At the r2SCAN+rVV10 level, the reaction O-H* + ZrCl4 → O-ZrCl3* + HCl (first ligand exchange) on Si(100)-2×1 saturated with coadsorbed OH and H (one pair per dimer, all OH on one side of the row) (computational cell spanning 1.18 nm^2) shows a change in outward dipole moment per cell from the initial surface to the transition state of -0.73 e Å, a Hirshfeld charge Q_Hirsh (reacting O, TS) of -0.38 e, a Hirshfeld charge Q_Hirsh (reacting H, TS) of 0.07 e, a Hirshfeld charge Q_Hirsh (reacting Zr, TS) of 0.88 e, a Hirshfeld charge Q_Hirsh (reacting Cl, TS) of -0.02 e and an outward dipole moment change Δμ per cell after the reaction step, relative to the surface before it, excluding any gas-phase product of -0.68 e Å.
According to r2SCAN+rVV10, the etch step (*O)3Si(OCH3) + HCl(g) → (*O)2SiCl(OCH3) + *OH (HCl breaking the Si-O back bond) on α-cristobalite SiO2(101) slab terminated by 4.9 single Si–OH groups per nm² of surface (lateral cell size: 1.63 nm²) has a change in surface-normal dipole per cell with products adsorbed vs. the pre-reaction surface (outward positive) of -0.07 e Å.
According to r2SCAN+rVV10, the etch step (*NH)2(*O)Si(OH) + HF(g) + HF(g) → (*NH)2(*O)SiF + HF(g) + H2O(g) (HF replacing OH, with a second HF as the proton's relay) on amorphous Si2N2O with NH2, OH and NH surface densities of 1.7, 3.4 and 3.4 nm⁻², respectively (1.18 nm² slab cell, reaction at the Si with starting bonds of 1.62 and 1.66 Å to O and 1.70 and 1.73 Å to N, of which the 1.62 Å one is cleaved) (remark: one patch of a glass that a learned potential made; one site of one small amorphous model; the saddle covers only a later part of the step; the surface is metastable, as it has a lower form) has a change in outward dipole moment per cell from the initial surface to the transition state of -0.09 e Å, a net charge on the reacting Si atom at the transition state from Hirshfeld population analysis of 0.55 e and a net charge on the reacting O atom at the transition state from Hirshfeld population analysis of -0.21 e.
At the r2SCAN+rVV10 level, the etch step F2(g) → F (on a further Si) + F (on the site's own Si), with the surface's Ge-Si (the named bond) parted (the first reaction of F2 near the Si-Ge back bond of (*Ge)2(*GeH)SiH) on Si0.5Ge0.5(100)-(2×1):H (one H per dimer atom) (at a site with one Ge that starts bonded to Si at 2.39, Si at 2.40, Si at 2.44 and Ge at 2.45 Å, 1.22 nm² cell) (remark: one random arrangement of the alloy) shows a change in surface-normal dipole per cell with products adsorbed vs. the pre-reaction surface (outward positive) of -0.17 e Å.
At the r2SCAN+rVV10 level, the etch step (*N)2(*NH)Si(OH) + HCl(g) → (*N)2(*NH)SiCl + H2O(g) (HCl replacing OH) on β-Si3N4(0001) with 6.0 OH and 6.0 NH per nm² (1.50 nm² cell) (remark: the surface is metastable, as it has a lower form) shows a change in outward dipole moment per cell from the initial surface to the transition state of 0.10 e Å and a change in outward dipole moment per cell after the reaction step and removal of any gaseous product, relative to the surface before the step of 0.04 e Å.
According to r2SCAN+rVV10, the reaction As4(g) → As4* (adsorption of a growth species) on H-terminated GaP(001)-(2×2) (one H on each dimer, 1.18 nm² cell) has a change in the cell's outward dipole (with the molecule adsorbed, from the slab before adsorption) of 0.07 e Å.
According to r2SCAN+rVV10, the etch step (*Ge)2(*GeH)Ge(OH) + HCl(g) → (*Ge)2(*GeH)GeCl + H2O(g) (HCl replacing OH) on (2×1)-reconstructed Ge(100) surface with one OH/H pair on every dimer and all OH on the same side of the row (at the Ge that starts bonded to O at 1.80, Ge at 2.44, Ge at 2.45 and Ge at 2.52 Å, whose 1.80 Å bond breaks, 1.28 nm² cell) has a change in outward dipole moment per cell after the reaction step and removal of any gaseous product, relative to the surface before the step of -0.21 e Å.